orthorhombic Cs$_2$CoSiO$_4$ (Cmc2$_1$), Si-site Al, 1 of 4 replaced by r2SCAN → lattice constant a 5.848 Å, lattice constant b 12.48 Å, lattice constant c 8.156 Å, mean distance from the doped site to its 4 nearest neighbours 1.771 Å, change in volume per atom 0.733 %
trigonal Ti$_2$AgAl$_3$ (P3m1), (11-20) slab, 4.4 Å thick film by HSE06 → work function 3.94 eV
trigonal ZrPdAs (P31m), Zr-site Ti, 1 of 9 replaced by r2SCAN → lattice constant a 6.709 Å, lattice constant c 3.954 Å, mean distance from the doped site to its 11 nearest neighbours 2.918 Å, change in volume per atom -0.927 %
tetragonal TaPd$_9$Sb$_2$ (P4/mmm), Pd-site Zn (site 1 of 4), 5.56% Zn-doped by r2SCAN → density of states within about 0.4 eV of the Fermi level 0.561 states/eV per atom
hexagonal CaNiSi$_2$ (P6$_3$/mmc) by r2SCAN → density of states within about 0.2 eV of the Fermi level 0.293 states/eV per atom
hexagonal SrO (P6$_3$/mmc), (10-11) slab, 14.9 Å thick film by r2SCAN → electron affinity 2.39 eV; vs expt.: SrO (Fm-3m): electron affinity 1 eV
tetragonal La$_5$Ag$_2$Sb (I4/mcm) by r2SCAN → density of states within about 0.4 eV of the Fermi level 1.191 states/eV per atom
tetragonal BeZnSn$_2$As$_4$ (I-42m), neutral Zn monovacancy, 32-atom host supercell by r2SCAN → mean outward shift of the defect site's first shell of neighbours -0.073 Å, largest shift of a host atom 0.094 Å
monoclinic Ca$_3$Zn$_8$In$_3$ (C2/m), In-site Si (8-fold site), 1 of 6 replaced by PBEsol → density of states within about 0.4 eV of the Fermi level 0.385 states/eV per atom
orthorhombic NaGaO$_2$ (Pna2$_1$), (010) slab, 10.8 Å thick film by PBEsol+D3 → electron affinity 3.21 eV
triclinic Y$_6$As$_2$Sb$_3$Bi (P-1), neutral Y monovacancy (next to 2 As, 1 Bi and 3 Sb), 36-atom cell, μ$_i$ = μ$_i$(pure element) by HSE06 (remark: doubtful: it includes the strain energy of another functional's geometry) → formation energy 5.70 eV
orthorhombic TiAl$_2$ (Pmmn), (010) slab, 7.5 Å thick film by LDA → work function 4.03 eV
TiNb6Ga (Amm2), W substituting for Ti, 1 in 4 by PBEsol → substitution energy 0.47 eV
cubic ZnCd$_3$Se$_4$ (P-43m), Zn-site In, 1 of 4 replaced by vdW-DF-cx → calculated widest gap near the Fermi level 0.572 eV, calculated gap between filled and empty levels 0.000 eV
cubic LaCrCl$_6$ (Fm-3m) by HSE06 → largest spin moment on one atom 2.848 μB
tetragonal ZrTiPd (P4/nmm) by PBEsol → volume 17.5 Å³/atom
monoclinic Be$_2$La$_2$O$_5$ (C2/c), neutral O monovacancy (site 3 of 4), 36-atom host supercell by HSE06 → mean outward shift of the defect site's first shell of neighbours 0.011 Å, largest shift of a host atom 0.048 Å
trigonal VTaCSi (P-3m1), C-site O (next to 6 V), 1 of 8 replaced by PBEsol → density of states within about 0.4 eV of the Fermi level 0.497 states/eV per atom
orthorhombic AgInHfS$_3$ (Cmcm), (010) slab, 22.5 Å thick film by HSE06 → calculated band gap 0.81 eV
tetragonal TiCo$_2$Ni$_3$Al$_4$ (P4mm), Al-site Pb (site 3 of 4), 1 of 16 replaced by HSE06 → density of states within about 0.4 eV of the Fermi level 0.387 states/eV per atom
orthorhombic Ga$_3$Al$_5$P$_8$ (Amm2), neutral P monovacancy (site 6 of 6), 32-atom cell, μ$_i$ = μ$_i$(pure element) by r2SCAN → formation energy 4.64 eV
cubic Rb$_2$AgRhCl$_6$ (Fm-3m), (110) slab, 7.0 Å thick film by HSE12s → electron affinity 4.79 eV
orthorhombic Ca$_2$ZrO$_4$ (Pbam) by HSEsol → calculated band gap 5.43 eV
trigonal Ni$_2$In$_2$Bi (P3m1), Bi-site Ag, 1 of 6 replaced by PET-OMat-S (machine-learned potential) → substitution energy -0.56 eV
Zr2AlSi2 (Immm), (100) surface, 3.9 Å film by r2SCAN+SOC (remark: doubtful: it includes the strain energy of another functional's geometry) → surface energy 1.80 J/m2
trigonal CrTiHfN$_3$ (P3m1), neutral Ti monovacancy, 24-atom host supercell by PBEsol+DMFT (remark: not the ground state) → largest lasting moment of a d shell in the paramagnet 2.623 μB, largest instantaneous moment of a d shell 2.914 μB
Pb8Se5Te3 (C2/m), Sb substituting for Te (site 1 of 2), 1 in 9 by r2SCAN → calculated widest gap near the Fermi level 0.640 eV, calculated gap between filled and empty levels 0.000 eV
hexagonal TiPdGe (P-62m) by PBEsol → calculated band gap 0.00 eV
hexagonal Mg$_2$PtSn (P6$_3$/mmc) by PBEsol → volume 19.3 Å³/atom
orthorhombic MgCd$_2$Hg$_2$Te$_5$ (Imm2) by r2SCAN+SOC (remark: doubtful: it includes the strain energy of another functional's geometry) → formation energy -0.52 eV/atom
tetragonal Ti$_5$Cu$_2$Ni (I4/mmm) by EAM (force field) → volume 15.4 Å³/atom
Ti2Al3 (P4/m) by PET-OMat-S (machine-learned potential) → elastic constant C44 104.8 GPa, Poisson's ratio (Hill average) 0.227, longitudinal speed of sound in a polycrystal 7.393 km/s, transverse speed of sound in a polycrystal 4.394 km/s, elastic Debye temperature 574.2 K